compound; symmetry; case; functional; result
tetragonal Ti2TaNbCu2Al10; I4/mmm; -; MACE-MPA-0 (machine-learned potential); enthalpy of formation -0.29 eV atom⁻¹
monoclinic TlCu3Se2; C2/m; ε_biax = -1.5% in the (001) plane; PET-MAD-S 1.6 (machine-learned potential); "strain energy Es 1.743 meV per atom; average in-plane stress (tensile positive) -0.961 GPa"
rhombohedral InAlO3; R3c; ε_biax = -0.5% in the (0001) plane; SCAN; calculated minimum direct band gap 3.123 eV
CuPtI6; C2/m; -; r2SCAN+D3(BJ); enthalpy of formation -0.39 eV atom⁻¹